Computed values

r2SCAN on r2SCAN+rVV10 geometries gives a surface Co atom (bonded to 9 Co, and to O of the adsorbate; 0.1 Å above the adsorbate-free surface's top heavy atom) beside the adsorbed product of the step OMe* → H2C=O* + H* (earlier: OMe is adsorbed alone) on clean Co(0001) (1.19 nm⁻² coverage) (remark: the product may have lower forms) a ground-state Bader charge of Co of 0.18 e, a Bader charge of Co with the core hole (hole charge included) of 0.05 e, a ground-state μ_spin(Co) of 1.91 μB and a local spin moment ms(Co) with the core hole present of 0.58 μB.